DFT results

α-cristobalite SiO2(101) slab with 4.9 single Si–OH groups per square nanometer of surface, reaction O-H* + Al(acac)3 → O-Al(acac)2* + Hacac (first ligand exchange), 1.63 nm² supercell
functional: r2SCAN+rVV10
zero-point correction to the adsorption energy before reaction: 0.00 eV
zero-point correction to the reaction energy (from the separated reactants to the separated products): -0.01 eV

BAs (F-43m), in shear on (001) along [100], other stresses relaxed
functional: r²SCAN
shear modulus (at small strain): 157 GPa